| crystal | space group | case | experiment | functional | remark | result |
|---|---|---|---|---|---|---|
| orthorhombic Mo1 Se3 | Imma | - | - | DFT (PBEsol) | without LO-TO splitting | highest phonon wavenumber at q = 0 (without LO–TO splitting) 280 cm⁻¹ |
| Cd2ZnSe3 | I-4m2 | - | - | PET-OMat-S+D3(BJ) (machine-learned potential) | - | atomic volume 26.6 Å^3/atom |
| tetragonal Cu1 O1 Se1 Y1 | P4/nmm | - | optical gap 2.58 eV (polycrystal, bulk) | DFT (r2SCAN) | - | calculated bandgap 1.77 eV |
| Cu3Ga | Fm-3m | - | - | PET-OMat-S (machine-learned potential) | - | heat of formation -0.08 eV per atom |
| tetragonal Ag1 O4 V1 Zn1 | I-4 | +1.6% isotropic strain within the (100) plane | - | DFT (PBEsol) | without LO-TO splitting | highest phonon wavenumber at q = 0 (without LO–TO splitting) 825 cm⁻¹ |
| cubic Ag1 Br4 Cu3 | P-43m | - | - | PET-OMat-S (machine-learned potential) | - | atomic volume 25.0 Å^3/atom |
| Hf2WC3 | P-3m1 | - | - | DFT (r2SCAN) | - | heat of formation -0.76 eV per atom |
| hexagonal As2 Mo1 | P63/mmc | at the lattice parameters of CrAs2 | - | AM05 | - | density of states within about 0.2 eV of the Fermi energy 0.174 states/eV per atom |